Computed values

compound	system	method	remark	O 1s binding energy (referenced to the vacuum level of the adsorbate-free surface, calibrated to one measured line) [eV]	ΔEB(O 1s) relative to the substrate line [eV]
α-cristobalite SiO₂(101) slab with single (Q3) silanols at a coverage of 4.9 nm⁻²	O atom (in Cl3H2HfO3Zr; bonded to Hf and Zr) of the adsorbed product of the step Zr-O-H* + HfCl4 → Zr-O-HfCl3* + HCl (earlier: ZrCl4 binds at O-H and loses Cl as HCl, then H2O replaces the grafted group's Cl with OH, releasing HCl (three times)), surface coverage 0.61 nm⁻²	PBEsol ΔSCF on r²SCAN+rVV10 geometries	its lab check passed, but had no case like this; the product may have lower forms	536.52	-1.42